First-principles data

r²SCAN gives Zr8O2N7 (space group R-3m) a density of 6.86 g/cm³, a cohesive energy of 7.18 eV/atom and a states at Fermi level of 0.268 per eV per atom.

r²SCAN gives NiIrSn2 (space group #164) a density of 11.07 g/cm³, an energy above competing phases of 15 meV/atom, a cohesive energy of 4.82 eV/atom and a states at Fermi level of 0.43 per eV per atom.

r²SCAN predicts that CaNb2O4 (space group Pbcm) has a density of 5.47 g/cm³, an energy above competing phases of 17 meV/atom and a cohesive energy of 6.67 eV/atom.

r²SCAN+rVV10 predicts that CsAg2VSeS3 (space group #5) has a density of 4.39 g/cm³ and a cohesive energy of 3.79 eV/atom.

r²SCAN+rVV10 predicts that tantalum trisulphide (TaS3) (space group #11) (spin-paired calculation) has a density of 6.14 g/cm³ and a cohesive energy of 5.35 eV/atom. Measurements on TaS3 (phase not stated) find a density of 5.959 g/cm³ (x-ray).

r²SCAN predicts that ZrVZn4 (space group #216) has a density of 7.30 g/cm³, an energy above competing phases of -12 meV/atom, a cohesive energy of 2.97 eV/atom and a states at Fermi level of 0.36 per eV per atom.

r²SCAN+rVV10 predicts that BaTm2Se4 (space group #62) has a density of 6.77 g/cm³ and an energy above competing phases of -70 meV/atom.

r²SCAN predicts that Ni5Ir2Al5Si3 (space group #25) has a density of 7.98 g/cm³, an energy above competing phases of 52 meV/atom, a cohesive energy of 5.28 eV/atom and a states at Fermi level of 0.23 per eV per atom.